## Fe2CoPt2Ni3 (C2/m)
MACE-MPA-0 (machine-learned potential) results
heat of formation: -0.12 eV/atom

## PbSiGe2 (P3m1), (11-20) surface, 8.3 Å film
DFT (PBE) results
E_vac − E_CBM: 4.20 eV

## (101)-oriented tetragonal MgF2 surface, d_slab = 5.2 Å
DFT (PBE) results
surface energy: 0.68 J m⁻²

## NbWS2Se2 (P3m1), S-site P (P_S) (next to 3 Nb), 1/8 substitution
r2SCAN+rVV10 results
remark: doubtful: it includes the strain energy of another functional's geometry
substitution energy: 2.04 eV

## Cd3Hg3Se2STe3 (Cm), neutral antisite Te on the Hg sublattice (Te_Hg) (site 2 of 2), relative to the pure elements, supercell of 36 atoms
r2SCAN meta-GGA results
remark: doubtful: it includes the strain energy of another functional's geometry
formation energy E_f: 1.86 eV

## (110)-oriented Fe2CoPd surface (P4/mmm), d_slab = 7.8 Å
DFT (PBE) results
avg. NN distance rNN: 2.458 Å
z_max − z_min of the slab's atomic positions: 5.899 Å
shortest interatomic distance: 2.375 Å

## Sb2Se2Te (R3m), 2D sheet, thickness 1 layer
HSE06 hybrid DFT results
remark: doubtful
ionization potential (IP): 5.18 eV

## Zn4Se3S (P-43m)
Stillinger-Weber (force field) results
cell volume per atom: 22.1 Å3/atom